Calculated properties

InGa4P2As3 (Imm2), -3% biaxial strain in the (001) plane; PET-OMAD-S (machine-learned potential); strain energy E$_s$: 13.44 meV atom⁻¹; direction-averaged in-plane stress σ$_{ip}$ (positive for tension): -3.265 GPa
hexagonal CaSb (P6$_3$/mmc, no. 194), biaxial ε$_∥$ = +3%, (0001) plane; SG4 (remark: doubtful: the k-mesh, or the interpolation on it, may be too coarse); strain energy E$_s$: 15.49 meV atom⁻¹; direction-averaged in-plane stress σ$_{ip}$ (positive for tension): 2.453 GPa
La4Ir3Zn (Pmm2), +4.5% uniaxial strain along [100], other dimensions held; PET-MAD-S 1.6 (machine-learned potential); strain energy E$_s$: 12.88 meV atom⁻¹; uniaxial stress σ (positive in tension): 3.683 GPa
hexagonal La$_2$O$_3$ (P-3m1, no. 164), +3.6% shear, axes [11-20] and [1-100]; DFT (r2SCAN); strain energy E$_s$: 2.856 meV atom⁻¹; shearing stress: 1.548 GPa